Calculated properties

Crystal; Space group; Functional; Remark; Result; expt.
Ga6P3As2Sb; #115; r²SCAN; -; "ρ_calc 4.842 g/cc; mean NN distance 2.417 Å; lattice constant a 3.984 Å; lattice parameter c 16.91 Å; average distance from the Ga site to its 4 nearest neighbors 2.442 Å"; -
ZrTiV2O8; #1; r²SCAN; -; "ρ_calc 4.840 g/cc; mean NN distance 1.848 Å; lattice constant a 4.646 Å; lattice parameter b 4.951 Å; lattice parameter c 5.506 Å; avg. distance from Zr to its 7 NNs 2.227 Å"; -
AgSbSn; I4mm; r²SCAN; -; "ρ_calc 7.979 g/cc; mean NN distance 3.052 Å; lattice constant a 3.270 Å; lattice parameter c 13.56 Å; average distance from the Sb site to its 12 nearest neighbors 3.317 Å"; -
TiNbTaC3; #44; GGA-PBEsol; -; "ρ_calc 9.305 g/cc; mean NN distance 2.182 Å; lattice constant a 3.112 Å; lattice parameter b 4.397 Å; lattice parameter c 9.331 Å; average distance from the Nb site to its 6 nearest neighbors 2.212 Å"; -
HfV3N4; #139; r²SCAN; -; "ρ_calc 8.470 g/cc; mean NN distance 2.085 Å; lattice constant a 4.248 Å; lattice parameter c 8.414 Å; average distance from the V site to its 6 nearest neighbors 2.111 Å"; -
Sr4TeS3; #221; r²SCAN; -; "ρ_calc 3.921 g/cc; mean NN distance 3.121 Å; lattice constant a 6.242 Å; avg. distance from S to its 6 NNs 3.121 Å; avg. distance from Te to its 6 NNs 3.121 Å"; -
InBN2; #115; r²SCAN; -; "ρ_calc 6.361 g/cc; mean NN distance 1.784 Å; avg. distance from B to its 4 NNs 1.674 Å; avg. distance from In to its 4 NNs 2.114 Å"; -
Lu2Sc3In2N7; #160; r²SCAN; -; "ρ_calc 7.842 g/cc; mean NN distance 2.296 Å; lattice constant a 3.278 Å; lattice parameter c 55.45 Å; average distance from the Lu site to its 6 nearest neighbors 2.329 Å"; -
Zr3Si4C7; #160; r²SCAN; -; "ρ_calc 4.336 g/cc; mean NN distance 1.968 Å; lattice constant a 3.271 Å; lattice parameter c 58.29 Å; average distance from the Zr site to its 4 nearest neighbors 2.141 Å"; -
CdHg2Zn2S5; #119; HSE; -; "ρ_calc 5.731 g/cc; mean NN distance 2.457 Å; lattice constant a 4.020 Å; lattice parameter c 28.85 Å; average distance from the S site to its 4 nearest neighbors 2.477 Å"; -
Cu2FeI4; #121; GGA-PBEsol; -; "ρ_calc 5.562 g/cc; mean NN distance 2.571 Å; lattice constant a 5.919 Å; lattice parameter c 11.77 Å; average distance from the Fe site to its 4 nearest neighbors 2.575 Å"; -
LiCu2VS4; #111; HSE; -; "ρ_calc 2.943 g/cc; mean NN distance 2.238 Å; lattice constant a 5.429 Å; lattice parameter c 5.995 Å; avg. distance from S to its 4 NNs 2.311 Å"; -
CuPSe; #31; r²SCAN; -; "ρ_calc 5.428 g/cc; mean NN distance 2.257 Å; lattice constant a 3.599 Å; lattice parameter b 5.032 Å; lattice parameter c 5.860 Å; average distance from the Cu site to its 6 nearest neighbors 2.497 Å"; -
NbW3TiC5; P3m1; r²SCAN; -; "ρ_calc 11.70 g/cc; mean NN distance 2.185 Å; lattice constant a 2.956 Å; lattice parameter c 14.11 Å; average distance from the Ti site to its 6 nearest neighbors 2.212 Å"; -
Ta5VC3; P3m1; r²SCAN; -; "ρ_calc 13.71 g/cc; mean NN distance 2.158 Å; lattice constant a 3.082 Å; lattice parameter c 14.60 Å; average distance from the V site to its 3 nearest neighbors 2.077 Å"; -
TaVCo6; #65; r²SCAN; doubtful; "ρ_calc 10.41 g/cc; mean NN distance 2.481 Å; lattice constant a 5.067 Å; lattice parameter b 7.255 Å; lattice parameter c 5.080 Å; average distance from the Co site to its 12 nearest neighbors 2.546 Å"; -
Al4CuIr; #97; GGA-PBEsol; -; "ρ_calc 6.700 g/cc; mean NN distance 2.545 Å; avg. distance from Cu to its 10 NNs 2.559 Å; avg. distance from Ir to its 10 NNs 2.559 Å"; -
CdBe3S2Te2; Pm; HSE; -; "ρ_calc 4.553 g/cc; mean NN distance 2.231 Å; lattice constant a 6.756 Å; lattice parameter b 3.875 Å; lattice parameter c 6.811 Å; conventional unit-cell parameter β 110.2 °"; -
Y5InN6; #10; HSE; -; "ρ_calc 6.269 g/cc; mean NN distance 2.404 Å; lattice constant a 5.940 Å; lattice parameter b 3.431 Å; lattice parameter c 8.364 Å; conventional unit-cell parameter β 90.48 °"; -
Na2Li2BaP2; R-3m; GGA-PBEsol; -; "ρ_calc 2.810 g/cc; mean NN distance 2.797 Å; lattice constant a 4.497 Å; lattice parameter c 26.23 Å; average distance from the Ba site to its 14 nearest neighbors 3.428 Å"; -
Rb2LuScS4; #10; r²SCAN; -; "ρ_calc 4.267 g/cc; mean NN distance 2.808 Å; lattice constant a 6.777 Å; lattice parameter b 3.915 Å; lattice parameter c 7.942 Å; conventional unit-cell parameter β 106.5 °"; -
Ba3La; #187; GGA-PBEsol; -; "ρ_calc 4.652 g/cc; mean NN distance 3.947 Å; lattice constant a 4.120 Å; lattice parameter c 13.38 Å; average distance from the La site to its 12 nearest neighbors 4.005 Å"; -
GeO2; #141; r²SCAN; -; "ρ_calc 5.575 g/cc; mean NN distance 1.876 Å; lattice constant a 3.709 Å; lattice parameter c 9.062 Å; avg. distance from Ge to its 6 NNs 1.889 Å"; GeO2 (tetragonal, P42/mnm): density 6.24 g/cm³
CaCdBi2S4Br2; #12; r²SCAN; -; "ρ_calc 5.378 g/cc; mean NN distance 2.669 Å; lattice constant a 13.13 Å; lattice parameter b 4.060 Å; lattice parameter c 9.946 Å; conventional unit-cell parameter β 90.11 °"; -
Mg2ZnCd3Se4Te2; Cm; HSE; -; "ρ_calc 4.824 g/cc; mean NN distance 2.609 Å; lattice constant a 22.70 Å; lattice parameter b 4.353 Å; lattice parameter c 7.550 Å; conventional unit-cell parameter β 109.4 °"; -
Pt5SnSi; #123; r²SCAN; -; "ρ_calc 16.72 g/cc; mean NN distance 2.557 Å; lattice constant a 3.978 Å; lattice parameter c 7.045 Å; Pt-site bond distance averaged over the first neighbor shell 2.697 Å"; -
Re2CoZn; #99; r²SCAN; -; "ρ_calc 15.16 g/cc; mean NN distance 2.539 Å; lattice constant a 3.029 Å; lattice parameter c 5.933 Å; Re-site bond distance averaged over the first neighbor shell 2.728 Å"; -
Au4Al3; I4/mmm; r²SCAN; -; "ρ_calc 12.51 g/cc; mean NN distance 2.627 Å; lattice constant a 3.475 Å; lattice parameter c 19.10 Å; average distance from the Au site to its 12 nearest neighbors 2.926 Å"; -
Cd2SiGeP2Bi2; #5; r²SCAN; -; "ρ_calc 6.123 g/cc; mean NN distance 2.482 Å; lattice constant a 8.566 Å; lattice parameter b 11.84 Å; lattice parameter c 5.886 Å; conventional unit-cell parameter β 133.0 °"; -
MgScCo4; #216; r²SCAN; -; "ρ_calc 6.272 g/cc; mean NN distance 2.562 Å; lattice constant a 6.861 Å; avg. distance from Co to its 6 NNs 2.426 Å"; -
CuFe; #65; GGA-PBEsol; -; "ρ_calc 8.815 g/cc; mean NN distance 2.488 Å; lattice constant a 3.632 Å; lattice parameter b 10.40 Å; lattice parameter c 3.573 Å; average distance from the Cu site to its 12 nearest neighbors 2.516 Å"; -
Ta4Nb2Mo3W3; #139; r²SCAN; -; "ρ_calc 14.48 g/cc; mean NN distance 2.788 Å; lattice constant a 4.558 Å; lattice parameter c 19.32 Å; avg. distance from Mo to its 8 NNs 2.790 Å; avg. distance from W to its 8 NNs 2.790 Å"; -